Calculated properties

HfTi2Fe3Ir2RhGa3 in Cm; OFR2 (remark: doubtful: it includes the strain energy of another functional's geometry); mixing energy relative to HfTi2Fe3Rh3Ga3 and HfTi2Fe3Ir3Ga3 in the Imm2 structure: 1.006 meV atom⁻¹